DFT results

Compound	Symmetry	System	Theory	Remark	Result
ordered Cd0.5Zn0.5S0.8Te0.2	P1, no. 1	Tl_Cd (site 5 of 5), 1 out of 10	r²SCAN	doubtful	net spin moment of the cell 0.333 μB; largest spin moment on one atom 0.068 μB
ilmenite-type NiO3Ti	-	Mo_Ti, 25% Mo doping	GGA-PBEsol	not the ground state	net spin moment of the cell 6 μB; largest spin moment on one atom 1.435 μB
Ag2S4SnTi	Pmn21, no. 31	Li_Sn, 1 out of 4	r2SCAN+rVV10	doubtful: the moment doesn't fit the electron count, so bands are partly filled on this k-mesh	net spin moment of the cell 0.536 μB; largest spin moment on one atom 0.049 μB
C3Mg2	Pnnm, no. 58	Ag_Mg, 1 out of 16	r2SCAN+D3(BJ)	-	net spin moment of the cell 0.997 μB; largest spin moment on one atom 0.074 μB
triclinic CuO4W	-	Ni_W, 1 out of 4	r²SCAN	not the ground state	net spin moment of the cell 3.994 μB; largest spin moment on one atom 0.864 μB
post-perovskite GeMgO3	Cmcm, no. 63	Ga_Mg, 1 out of 6	r2SCAN+SOC	-	net spin moment of the cell 0.924 μB; largest spin moment on one atom 0.419 μB; largest orbital moment on one atom, in size 0.002 μB
As7Ga6In	R3m, no. 160	neutral V_Ga (site 4 of 6), cell size N_atoms = 42	GGA-PBEsol	doubtful: it relaxed to a cell whose proportions differ from the given one's by over 8%	net spin moment of the cell 0.835 μB; largest spin moment on one atom 0.103 μB
AsBaO5Pd	C2/c, no. 15	C_As, 1 out of 4	r²SCAN	doubtful: the moment doesn't fit the electron count, so bands are partly filled on this k-mesh	net spin moment of the cell 1.667 μB; largest spin moment on one atom 0.384 μB
CaGeO3 perovskite	Pnma	V substituting for Ge, 1 in 8	r²SCAN	-	net spin moment of the cell 1 μB; largest spin moment on one atom 0.835 μB
pyrochlore La2O7Sn2	-	Ti_La, 1 out of 8	r2SCAN+D3(BJ)-ATM	-	net spin moment of the cell 1 μB; largest spin moment on one atom 0.734 μB
NiO2Rb3	P41212, no. 92	neutral V_Rb (12-fold site), cell size N_atoms = 24	r²SCAN	-	net spin moment of the cell 5 μB; largest spin moment on one atom 1.049 μB
Ca2Nb2O7	Fd-3m	Cr substituting for Nb, 1 in 8	PBE0	-	net spin moment of the cell 1 μB